1. gas-phase ion-pair formation e⁻ + Pd(MeCp)(allyl) → Pd(allyl)⁺ + MeCp⁻ + e⁻: r2SCAN-D4//ωB97X-D3(BJ) (remark: not checked against measurements) thermodynamic threshold energy at 0 K 8.02 eV